ordered Hf0.75Ti0.25O2 (I-42m), indium replacing hafnium by r2SCAN, against HSE06's band edges -> defect's donor level, below the conduction-band bottom 4.15 eV, defect's acceptor level, above the valence-band top 1.01 eV, defect's deepest level, from the nearer band edge 1.01 eV, peak of the defect's emission 2.66 eV, defect's classical barrier to capture 1.04 eV